AgSbS2 (Pnma, #62) by r2SCAN+rVV10 -> shear modulus 13 GPa, Young's modulus 34 GPa
Nb7C6 (13-5) (C2/m, #12) by r²SCAN -> work function 3.65 eV
Be3Ir4V (Pmmn, #59) by r²SCAN -> bulk modulus 278 GPa
PdSbO4 (P21/c, #14) by r²SCAN -> formation energy -1.05 eV/atom
Co3CaAs8O16 (P2, #3), O_i center by r2SCAN+U -> binding energy of one added O atom 1.12 eV, volume that one added O atom takes up 2.1 Å³, change of the cell's net moment with one O atom added 0.00 μB, size of the change of volume on adding one O atom 2.1 Å³
CuTiH (001) (P4/nmm, #129), slab: large by RPBE -> adsorption energy of H by RPBE -0.33 eV
orthorhombic perovskite TiBaO3 by HSE -> calculated least direct gap 4.37 eV, calculated band gap with spin-orbit coupling 3.88 eV, density 5.99 g/cm³, energy above competing phases -28 meV/atom; vs expt.: TiBaO3 (P4mm): smallest direct gap = 3.05 eV (298 K, optical absorption), density = 5.9 g/cm³ (single crystal, given as specific gravity); TiBaO3 (tetragonal, P4mm): band gap = 3.3 eV
ordered InAs0.5P0.5 (I-42d, #122) by r²SCAN -> density 5.14 g/cm³, energy above competing phases 3 meV/atom, cohesive energy 3.14 eV/atom